DFT results

diamond-cubic Ge, oxygen substitutional, charge state 0, optimized geometry with off-center O | DFT-HSE06 (remark: from a small supercell, whose images affect the defect strongly; rough, as an atom is too loosely held to be harmonic; rough, as it relaxed to another structure than r2SCAN's; that move may be an artifact of one k-point; rough, as its distortion may be an artifact of one k-point) | stretching constant k(O–Ge) for the nearest Ge among atoms neighboring O or its starting site 3.7 eV/Å² | O–Ge bond-stretching force constant k (2nd–3rd closest Ge among the neighbours of O and of its original site) 0.4 eV/Å² | stretching constant k(O–Ge) for the 4th nearest Ge among atoms neighboring O or its starting site 0.6 eV/Å²